Calculated properties

We ran rev-vdW-DF2 on the bimolecular surface reaction of RuOF<sub>4</sub> and AlH<sub>2</sub> adsorbates to RuOF<sub>3</sub> and AlH<sub>2</sub>F adsorbates on the (0001) face of ruthenium (remark: further bonds break past the saddle) and found that its ruthenium-fluorine distance in the activated complex (bond being broken) is 2.03 Å, its F-Al bond length in the transition state (forming bond) is 2.52 Å, its ν<sub>imag</sub> of the transition state (magnitude, slab frozen) is 119 cm⁻¹ and its total net Bader charge of the adsorbed species in the TS geometry is -1.00 e.